First-principles data

Within r²SCAN, Ni_Pd in MgPt5Pd2 intermetallic (space group C2/m) (1 in every 8 substituted) is found to have an energy of substitution of 0.30 eV.
Within TM, Se substituting for Te in BeTe (space group R-3m) (1 in 26) (remark: doubtful: it includes the strain energy of another functional's geometry) is found to have an energy of substitution of -0.80 eV.
Within MS1, Bi_S in magnesium copper indium sulfide (Mg2CuInS4) (space group I-42m) (1 in every 16 substituted) (remark: doubtful: it includes the strain energy of another functional's geometry) is found to have an energy of substitution of 3.46 eV.
Within PBEsol, Cd_Pd in TaPd intermetallic (space group P4/nmm) (1 in every 16 substituted) is found to have an energy of substitution of 1.56 eV.
Within PET-MAD-S 1.6 (machine-learned potential), Nb substituting for Mo (site 2 of 4) in TiMo7 (space group P4/mmm) (1 in 28) is found to have an energy of substitution of -0.02 eV.
Nb_Sn in zirconium tin selenide (ZrSnSe4) (space group I-4) (1 in every 5 substituted) was studied in PBEsol, where its energy of substitution equals -0.36 eV.
Gd_Ti in tetragonal SrTiO3 (1 in every 8 substituted) was studied in MACE-MPA-0 (machine-learned potential), where its energy of substitution equals 2.25 eV.
Si_Ge in calcium ruthenium germanide (Ca3Ru4Ge4) (space group I-43m) (1 in every 12 substituted) was studied in HSE06, where its energy of substitution equals -0.45 eV.
Within MACE-MPA-0 (machine-learned potential), Zr_Hf in ordered HfAs0.5P0.5 (space group R-3m) (1 in every 32 substituted) is found to have an energy of substitution of -0.29 eV.
Within optB88-vdW, Se_Te in 1T-PdTe2 (1 in every 36 substituted) (remark: doubtful: it includes the strain energy of another functional's geometry) is found to have an energy of substitution of 0.05 eV.
Li_Mg (12-fold site) in Mg2Rh intermetallic (space group P-62m) (1 in every 18 substituted) was studied in rVV10 (remark: doubtful: it includes the strain energy of another functional's geometry), where its energy of substitution equals 0.32 eV.
Within r²SCAN, K_La (next to 12 Ge) in lanthanum iridium germanide (La2IrGe3) (space group P6/mmm) (1 in every 8 substituted) is found to have an energy of substitution of 2.56 eV.
Hg_Zn in ScPt6Zn intermetallic (space group P4/mmm) (1 in every 4 substituted) was studied in PET-OMAD-S (machine-learned potential), where its energy of substitution equals 1.36 eV.
Ca_Sr in rock-salt SrO (space group Fm-3m) (1 in every 16 substituted) was studied in PBEsol, where its energy of substitution equals -0.26 eV.
Within r²SCAN, Pt_Ag (next to 2 Ag, 4 Al and 6 Zn) in Ag3Zn4Al2 intermetallic (space group C2/m) (1 in every 12 substituted) (remark: doubtful) is found to have an energy of substitution of -1.90 eV.
Hf_Ta (site 1 of 2) in bismuth tantalum oxide (Bi4Ta2O11) (space group P-1) (1 in every 4 substituted) was studied in PBEsol (remark: doubtful: the cell isn't fully relaxed), where its energy of substitution equals 0.41 eV.
Rh_Co in cobalt silicide (Co3Si) (space group P63/mmc) (1 in every 18 substituted) was studied in PBEsol, where its energy of substitution equals 0.13 eV.
Within SOGGA, Ge_S (site 3 of 3) in Cu3SbS4 (space group Pmn21) (1 in every 16 substituted) (remark: doubtful: it includes the strain energy of another functional's geometry) is found to have an energy of substitution of 1.22 eV.
W substituting for Si (site 1 of 2) in 4H-SiC (space group P63mc) (1 in 16) was studied in HSE06, where its energy of substitution equals 4.86 eV.
Sn substituting for Al (next to 6 Al, 4 Co and 4 Cu) in RuCoCu2Al4 (space group P4mm) (1 in 16) was studied in r²SCAN, where its energy of substitution equals 1.69 eV.
Within HSE06, Re_Hg in Cu2HgSiS4 (space group Pmn21) (1 in every 4 substituted) is found to have an energy of substitution of 3.21 eV.
Nb_Pb in B1 PbS (1 in every 16 substituted) was studied in HSE06 (remark: doubtful: it includes the strain energy of another functional's geometry), where its energy of substitution equals 0.82 eV.
Ta-site vanadium (site 2 of 3) in titanium tantalum aluminum carbide (TiTa5Al2C4) (space group P-3m1) (1 in every 20 substituted) was studied in MACE-MPA-0 (machine-learned potential), where its energy of substitution equals 0.05 eV.
Mn_Ti in L12 TiIr3 (1 in every 8 substituted) was studied in HSE06 (remark: doubtful), where its energy of substitution equals 3.03 eV.